{"formula": "OsHfSi", "sg": "F-43m", "xc": "LDA", "calculated band gap [eV]": 0.00}
{"formula": "OsGdSr₂O₆", "sg": "C2/m", "xc": "r²SCAN", "volume [Å³/atom]": 14.1}
{"formula": "Li₄SeO₅", "sg": "I4", "xc": "r²SCAN", "net moment [μB/atom]": 0.00}
{"formula": "NiMo", "sg": "P2₁/m", "xc": "r²SCAN", "density [g/cm³]": 9.97, "energy above competing phases [meV/atom]": 41, "cohesive energy [eV/atom]": 5.14, "states at Fermi level [per eV per atom]": 0.89}
{"formula": "CoMnCa₂H₈", "sg": "Amm2", "xc": "PBEsol", "energy of formation [eV/atom]": -0.37}
{"formula": "PtCo₂O₅", "sg": "C2/c", "xc": "r²SCAN", "volume [Å³/atom]": 9.6}
{"formula": "HfLuO₃F", "sg": "Pc", "xc": "HSE06", "energy of formation [eV/atom]": -3.73}
{"formula": "Au₂RbPS₄", "sg": "I222", "xc": "r²SCAN", "volume [Å³/atom]": 26.5}
{"formula": "Mn₂P", "sg": "P4/nmm", "xc": "r²SCAN", "net moment [μB/atom]": 0.00}
{"formula": "Ta4W3C4", "sg": "I4/mmm", "xc": "PBE", "volume [Å³/atom]": 12.7}
{"formula": "NbPtGe", "sg": "Pnma", "case": "compare: elements", "xc": "LDA", "volume in LDA [Å³ per atom]": 15.43, "formation energy in LDA [eV per atom]": -0.597}
{"formula": "ThNI", "sg": "Pmmn", "xc": "r2SCAN+rVV10", "net moment [μB/atom]": 0.00}